DFT results

| Compound | Symmetry | System | Method | Remark | Result |
|---|---|---|---|---|---|
| Mn2Pt5Zn | - | film, in (100) orientation,, about 8 Å thick ({110} on the underlying cubic axes) | DFT-PBEsol | - | unit cell dimension a 3.910 Å; b lattice parameter 10.82 Å; mean NN distance 2.579 Å; vertical distance between the top and bottom atoms 7.447 Å |
| Ca2Ni3ZnSi4 | C222 | Pd at the Ni position (4-fold site), 1 in 9 | DFT (r2SCAN) | - | substitution energy -0.66 eV |
| Pd3Ag2Sn | P2/m | (001) facet, 13.9 Å film | hybrid DFT (HSE06) | doubtful: it includes the strain energy of another functional's geometry | specific surface energy 0.94 J/m2 |
| perovskite CaNbO3 | - | (001) facet, 10.9 Å film | mBEEF | - | WF 2.88 eV |
| Hf2TaNbC4 | I4/mmm | neutral N interstitial, 32-atom cell | rVV10 | - | density of electronic states g(E) within roughly 0.4 eV on either side of the Fermi level 0.279 states/eV per atom |
| Ba3HfTiMnO9 | P3m1 | - | AM05 | - | net magnetic moment μ 0.20 Bohr magnetons per atom |
| InGa2NAs2 | Imm2 | Si at the Ga position (next to 4 As), 10% Si | OFR2 | - | density of electronic states g(E) within roughly 0.4 eV on either side of the Fermi level 0.125 states/eV per atom |
| HfTa4Ir5 | P4/mmm | (110) surface, 4.1 Å film | DFT (r2SCAN) | - | specific surface energy 2.72 J/m2 |